{"formula": "Sc₆Zn₂CO", "sg": "Fm3̄m, no. 225", "xc": "MS0", "remark": "doubtful: the cell and its end members may not have kept one structure", "ΔE_mix vs. Pm3̄m Sc₃ZnO and Pm3̄m Sc₃ZnC [meV atom⁻¹]": -45.83}